First-principles data

Crystal & Symmetry & System & Functional & Remark & Result \\
\hline
Gd3Y13O24 & P1 & interstitial N & r²SCAN & with one O atom pushed out of its site & N binding energy (one added atom) -3.67 eV; relaxation volume Ω_rel of an interstitial nitrogen atom 6.7 Å^3 \\
RuZr5Sb3 & No. 193 & (0001) face & r²SCAN & - & surface energy per unit area 1.29 J/m2 \\